Calculated properties

RuSiO4 in Cmmm by r2SCAN → D(E) averaged from about 0.2 eV below to about 0.2 eV above EF 0.365 states/eV per atom
LaCuO3 in R-3c, +0.5% biaxial strain in the (0001) plane by r2SCAN → D(E) averaged from about 0.2 eV below to about 0.2 eV above EF 0.260 states/eV per atom, strain energy per atom 0.419 meV atom⁻¹, average in-plane normal stress (+ tensile, − compressive) 1.407 GPa
InMn₂Rh₃ in P4/mmm, No. 123, +1.6% [001] uniaxial strain, lateral dimensions fixed by LAK → D(E) averaged from about 0.2 eV below to about 0.2 eV above EF 0.617 states/eV per atom, degree of spin polarisation around EF 36.33 %, maximum local spin moment 4.017 Bohr magnetons, strain energy per atom 2.515 meV atom⁻¹, uniaxial tensile stress (negative in compression) 3.417 GPa
ErZn₅ in P6/mmm, No. 191 by PBEsol → D(E) averaged from about 0.2 eV below to about 0.2 eV above EF 1.355 states/eV per atom, degree of spin polarisation around EF -76.61 %, maximum local spin moment 2.473 Bohr magnetons
LaZr₂Pb in Cmcm, No. 63 by HSE06 → D(E) averaged from about 0.2 eV below to about 0.2 eV above EF 0.600 states/eV per atom
HfZrTaS₆ in Cm, No. 8 by optB88-vdW → D(E) averaged from about 0.2 eV below to about 0.2 eV above EF 0.341 states/eV per atom
Ta₂Al₃ in Cmcm, No. 63, at 5 GPa by r2SCAN → D(E) averaged from about 0.2 eV below to about 0.2 eV above EF 0.544 states/eV per atom
ZrW₂TaC₄ in C2/m, No. 12 by r2SCAN → D(E) averaged from about 0.2 eV below to about 0.2 eV above EF 0.251 states/eV per atom